| Crystal | Case | Theory | Remark | Result |
|---|---|---|---|---|
| monoclinic ZrO2 | Ge_Zr–Al_Zr center, net charge -1 e | DFT (r2SCAN) | such values missed their lab check | initial-state O 1s binding-energy shift from the perfect crystal (one atom 1.2 Å from the defect's centre) -0.77 eV; initial-state O 1s binding-energy shift from the perfect crystal (one atom 2.0 Å from the defect's centre) -0.45 eV; initial-state O 1s binding-energy shift from the perfect crystal (one atom 2.1 Å from the defect's centre) 0.15 eV; initial-state O 1s binding-energy shift from the perfect crystal (one atom 2.3 Å from the defect's centre) 0.09 eV; initial-state O 1s binding-energy shift from the perfect crystal (one atom 2.7 Å from the defect's centre) 0.08 eV; initial-state O 1s binding-energy shift from the perfect crystal (one atom 2.8 Å from the defect's centre) 0.10 eV |
| baddeleyite-type HfO2 | N_i–Nb_Hf center, net charge +2 e | DFT (r2SCAN) | such values missed their lab check | initial-state O 1s binding-energy shift from the perfect crystal (one atom 1.5 Å from the defect's centre, the lower in value of 2 sorts there) 3.00 eV; initial-state O 1s binding-energy shift from the perfect crystal (one atom 1.5 Å from the defect's centre, the higher in value of 2 sorts there) 3.11 eV; initial-state O 1s binding-energy shift from the perfect crystal (one atom 2.2 Å from the defect's centre) 0.77 eV; initial-state O 1s binding-energy shift from the perfect crystal (one atom 2.3 Å from the defect's centre) 0.89 eV; initial-state O 1s binding-energy shift from the perfect crystal (one atom 2.4 Å from the defect's centre) 0.76 eV; initial-state O 1s binding-energy shift from the perfect crystal (one atom 2.8 Å from the defect's centre) 0.92 eV |